Calculated properties

Crystal	Symmetry	Method	Photon energy at which the direct absorption coefficient reaches 1 μm⁻¹ [eV]	Computed optical absorption onset relative to Eg [eV]	Photon energy at which the direct absorption coefficient reaches 10 μm⁻¹ [eV]	589 nm absorption coefficient due to k-conserving transitions [per μm]	Ideal solar conversion efficiency of a 0.5 micron thick PV cell without phonon-assisted absorption [%]
post-perovskite CoF3Na	-	r2SCAN+U shifted to the HSE06 gap	5.11	0.11	7.23	0.00	0.0
LaN5Si3	P2_12_12_1	r2SCAN shifted to the HSE06 gap	4.80	0.08	5.12	0.00	0.0
CsCeIn2Br6	R3	r2SCAN+U shifted to the HSE06 gap	3.94	0.29	5.21	0.00	0.1
Fr3Lu(PO4)2	P-3m1	r2SCAN shifted to the HSE06 gap	7.15	1.07	7.37	0.00	0.0